crystal; symmetry; system; method; remark; result
Mn2IrCo2PtAl2; P-4m2; Ni substituting for Co (site 1 of 2), 1 in 8; PBEsol; -; "density of states N(E) averaged over approximately E_F ± 0.4 eV 0.429 states/eV per atom; near-E_F spin polarization 49.83 %; M_tot per cell 36.53 μ_B; largest local spin magnetic moment μ_spin 3.259 μ_B"
orthorhombic NbTa2C3(0 0 1) surface; Cmcm, orthorhombic; 8.9 Å thick film; LDA; doubtful: it includes the strain energy of another functional's geometry; E_surf 2.14 J/m²